Calculated properties

At the HSE06 hybrid DFT level, Os on Ti's site in tetragonal SrTiO3 (I4/mcm) (net spin 2 μB at charge +2 and 3 μB at charge +1) (remark: the carrier changes its orbital on the way; depends on the cell's size; may include a distortion of the host itself; such barriers missed their lab check, and real ones can be far lower) shows a classical thermal barrier for electron capture from the 1D configuration-coordinate model, starting charge state +2 of 0.37 eV, a nonradiative electron capture barrier in the Marcus approximation, charge state +2 before capture of 0.38 eV and a hole capture barrier from Marcus theory (initial charge state +1) of 0.04 eV.
According to DD-r2SCAN, a pair made of a Be atom occupying a Ga lattice site and an Al atom occupying a Ga lattice site in gallium(III) nitride (net spin 1 μB at charge 0 and 0 μB at charge -1) (remark: such barriers missed their lab check, and real ones can be far lower) has a classical thermal barrier for electron capture from the 1D configuration-coordinate model, starting charge state 0 of 1.58 eV.
According to HISS, a Cu atom occupying an Al lattice site in alpha-aluminium oxide (net spin 1 μB at charge -1 and 0 μB at charge -2) (remark: such barriers missed their lab check, and real ones can be far lower) has a classical thermal barrier for electron capture from the 1D configuration-coordinate model, starting charge state -1 of 1.14 eV, a nonradiative electron capture barrier in the Marcus approximation, charge state -1 before capture of 0.70 eV and a hole capture barrier from Marcus theory (initial charge state -2) of 2.46 eV.
At the r2SCAN meta-GGA level, a pair made of Na at an interstitial site and a substitutional Zn dopant in silicon (net spin 1 μB at charge 0 and 0 μB at charge -1) (remark: less sure for a partly filled level; depends on the cell's size; from an extrapolated curve; such barriers missed their lab check, and real ones can be far lower) shows a classical thermal barrier for electron capture from the 1D configuration-coordinate model, starting charge state 0 of 0.75 eV.
According to r2SCAN meta-GGA, a pair made of H at an interstitial site and a vanadium atom occupying a Si lattice site in 4H-silicon carbide (on the hexagonal site of Si, net spin 2 μB at charge 0 and 1 μB at charge -1, in a metastable form at charge 0) (remark: a lower electronic state was found; the carrier moves to other atoms on the way, and a lower barrier may exist; one vibration describes it poorly; such barriers missed their lab check, and real ones can be far lower) has a hole capture barrier Eb (classical, CCD, initial charge state q = -1) of 0.03 eV.
At the r2SCAN meta-GGA level, P on Si's site next to interstitial O in β-Si3N4 (P63/m) (net spin 1 μB at charge 0 and 0 μB at charge -1) (remark: it has rearranged away from the named sites; from an extrapolated curve; such barriers missed their lab check, and real ones can be far lower) shows a hole capture barrier Eb (classical, CCD, initial charge state q = -1) of 0.06 eV.
According to DD-r2SCAN, a pair made of N at an interstitial site and a Ti atom occupying a Hf lattice site in monoclinic hafnium dioxide (P2_1/c) (net spin 0 μB at charge +3 and 1 μB at charge +2, in a metastable form at charge +3) (remark: the host also self-traps holes; such barriers missed their lab check, and real ones can be far lower) has a hole capture barrier Eb (classical, CCD, initial charge state q = +2) of 0.00 eV and a hole capture barrier from Marcus theory (initial charge state +2) of 0.00 eV.
According to r2SCAN meta-GGA, a Mo atom occupying a Ti lattice site in rutile titania (P4_2/mnm) (net spin 0 μB at charge +2 and 1 μB at charge +1) (remark: depends on the cell's size; the host also self-traps holes; such barriers missed their lab check, and real ones can be far lower) has a hole capture barrier Eb (classical, CCD, initial charge state q = +1) of 0.20 eV.
According to r2SCAN meta-GGA, a Cr atom occupying a La lattice site in hexagonal lanthanum(III) oxide (P-3m1) (net spin 1 μB at charge +2 and 2 μB at charge +1) (remark: the host also self-traps holes; such barriers missed their lab check, and real ones can be far lower) has a hole capture barrier Eb (classical, CCD, initial charge state q = +1) of 0.00 eV and a hole capture barrier from Marcus theory (initial charge state +1) of 0.00 eV.
According to HISS, a pair made of F at an interstitial site and a Si atom occupying a Ga lattice site in IGZO (P2/m) (with its cations ordered, net spin 2 μB at charge +2 and 1 μB at charge +1) (remark: the same atoms are lower as another defect; the pair isn't bound at some charges; from an extrapolated curve; such barriers missed their lab check, and real ones can be far lower) has a classical thermal barrier for electron capture from the 1D configuration-coordinate model, starting charge state +2 of 0.62 eV.
According to HSE06 hybrid DFT, a Ca atom occupying an In lattice site in bixbyite indium sesquioxide (Ia-3) (on the In site with 6 O neighbours at a mean 2.18 Å, net spin 2 μB at charge +1 and 1 μB at charge 0) (remark: the same atoms are lower as another defect; the host also self-traps holes; from an extrapolated curve; such barriers missed their lab check, and real ones can be far lower) has a hole capture barrier Eb (classical, CCD, initial charge state q = 0) of 0.09 eV and a hole capture barrier from Marcus theory (initial charge state 0) of 0.11 eV.
At the HSE06 hybrid DFT level, a Sn atom occupying a Mg lattice site in magnesia (net spin 1 μB at charge +1 and 0 μB at charge 0) (remark: one charge is never the lowest (negative U); such barriers missed their lab check, and real ones can be far lower) shows a classical thermal barrier for electron capture from the 1D configuration-coordinate model, starting charge state +1 of 0.16 eV, a nonradiative electron capture barrier in the Marcus approximation, charge state +1 before capture of 0.14 eV, a hole capture barrier Eb (classical, CCD, initial charge state q = 0) of 1.96 eV and a hole capture barrier from Marcus theory (initial charge state 0) of 1.62 eV.
At the DD-r2SCAN level, a Sn atom occupying an Y lattice site in cubic yttrium(III) oxide (on the Y site with 6 O neighbours at a mean 2.28 Å, net spin 1 μB at charge -2 and 0 μB at charge -3) (remark: one charge is never the lowest (negative U); such barriers missed their lab check, and real ones can be far lower) shows a classical thermal barrier for electron capture from the 1D configuration-coordinate model, starting charge state -2 of 0.01 eV and a nonradiative electron capture barrier in the Marcus approximation, charge state -2 before capture of 0.01 eV.
According to HISS, Sc on Hf's site next to a vacancy of O in HfZrO4 (Pc) (on the O site with 2 Hf + 1 Zr neighbours at a mean 2.11 Å, net spin 1 μB at charge -2 and 0 μB at charge -3, in a metastable form at charge -2) (remark: the pair isn't bound at some charges; such barriers missed their lab check, and real ones can be far lower) has a classical thermal barrier for electron capture from the 1D configuration-coordinate model, starting charge state -2 of 0.06 eV and a nonradiative electron capture barrier in the Marcus approximation, charge state -2 before capture of 0.03 eV.
At the r2SCAN meta-GGA level, Ru on Zn's site in wurtzite ZnO (P63mc) (net spin 4 μB at charge +2 and 5 μB at charge +1, in a metastable form at charge +2) (remark: one vibration describes it poorly; from an extrapolated curve; such barriers missed their lab check, and real ones can be far lower) shows a classical thermal barrier for electron capture from the 1D configuration-coordinate model, starting charge state +2 of 0.24 eV, a nonradiative electron capture barrier in the Marcus approximation, charge state +2 before capture of 0.06 eV and a hole capture barrier from Marcus theory (initial charge state +1) of 0.21 eV.
At the HISS level, N on O's site in monoclinic ZrO2 (P21/c) (on the O site with 3 Zr neighbours at a mean 2.09 Å, net spin 1 μB at charge 0 and 0 μB at charge -1, in a metastable form at charge -1) (remark: one charge is never the lowest (negative U); such barriers missed their lab check, and real ones can be far lower) shows a classical thermal barrier for electron capture from the 1D configuration-coordinate model, starting charge state 0 of 1.01 eV and a nonradiative electron capture barrier in the Marcus approximation, charge state 0 before capture of 0.89 eV.
At the HISS level, an O-on-N antisite in disilicon dinitride oxide (Cmc2_1) (net spin 0 μB at charge -1 and 1 μB at charge -2, in a metastable form at charge -2) (remark: one charge is never the lowest (negative U); such barriers missed their lab check, and real ones can be far lower) shows a classical thermal barrier for electron capture from the 1D configuration-coordinate model, starting charge state -1 of 0.40 eV.
According to HISS, B on Si's site next to P on Si's site in alpha-quartz SiO2 (P3221) (net spin 1 μB at charge +1 and 0 μB at charge 0, in a metastable form at charge 0) (remark: such barriers missed their lab check, and real ones can be far lower) has a hole capture barrier Eb (classical, CCD, initial charge state q = 0) of 0.00 eV and a hole capture barrier from Marcus theory (initial charge state 0) of 0.02 eV.
At the HISS level, the S vacancy in molybdenite (molybdenum(IV) sulfide) (P6_3/mmc) (net spin 0 μB at charge 0 and 1 μB at charge -1) (remark: may be a broken-symmetry spin state; from an extrapolated curve; such barriers missed their lab check, and real ones can be far lower) shows a classical thermal barrier for electron capture from the 1D configuration-coordinate model, starting charge state 0 of 1.15 eV.
At the DD-r2SCAN level, a Ta atom occupying a Ge lattice site in tetragonal germanium oxide (net spin 0 μB at charge +1 and 1 μB at charge 0) (remark: such barriers missed their lab check, and real ones can be far lower) shows a classical thermal barrier for electron capture from the 1D configuration-coordinate model, starting charge state +1 of 0.00 eV and a nonradiative electron capture barrier in the Marcus approximation, charge state +1 before capture of 0.00 eV.
According to r2SCAN meta-GGA, a pair made of the Ga vacancy and a Ca atom occupying a Ga lattice site in beta-gallia (on the Ga site with 4 O neighbours at a mean 1.84 Å and the Ga site with 4 O neighbours at a mean 1.84 Å, net spin 3 μB at charge +3 and 4 μB at charge +2) (remark: it has rearranged away from the named sites; the same atoms are lower as another defect; the spin is unsure; one charge is never the lowest (negative U); one vibration describes it poorly; one charge would lose its carrier to a band; the host also self-traps holes; such barriers missed their lab check, and real ones can be far lower) has a hole capture barrier Eb (classical, CCD, initial charge state q = +2) of 1.16 eV.
At the r2SCAN meta-GGA level, a pair made of H at an interstitial site and a Ga atom occupying a Si lattice site in zinc-blende Si0.5Ge0.5 (F-43m) (an ordered alloy, net spin 1 μB at charge -1 and 0 μB at charge -2, in a metastable form at charge -1) (remark: one charge is never the lowest (negative U); the pair isn't bound at some charges; depends on the cell's size; such barriers missed their lab check, and real ones can be far lower) shows a classical thermal barrier for electron capture from the 1D configuration-coordinate model, starting charge state -1 of 0.32 eV, a nonradiative electron capture barrier in the Marcus approximation, charge state -1 before capture of 0.61 eV and a hole capture barrier from Marcus theory (initial charge state -2) of 0.21 eV.
According to DD-r2SCAN, Sc on Al's site next to interstitial H in wurtzite AlN (P63mc) (net spin 0 μB at charge +1 and 1 μB at charge 0, in a metastable form at charge 0) (remark: one charge is never the lowest (negative U); from an extrapolated curve; such barriers missed their lab check, and real ones can be far lower) has a classical thermal barrier for electron capture from the 1D configuration-coordinate model, starting charge state +1 of 0.06 eV.
According to HISS, W on C's site in C (Fd-3m) (net spin 0 μB at charge -2 and 1 μB at charge -3) (remark: an unsure charge correction; such barriers missed their lab check, and real ones can be far lower) has a classical thermal barrier for electron capture from the 1D configuration-coordinate model, starting charge state -2 of 0.00 eV and a nonradiative electron capture barrier in the Marcus approximation, charge state -2 before capture of 0.00 eV.